Calculated properties

r2SCAN+rVV10 predicts that Mo(110) slab, initially bare, with Br surface coverage of 3.6 atoms per square nanometre (surface area of 0.84 nm² per cell) (remark: from a provisional projection) has a Br-Mo ICOHP (avg.), added Br attached to 3 Mo of -1.88 eV and a mean bromine–molybdenum bond order (ICOBI) for added bromine bound to 3 Mo of 0.30.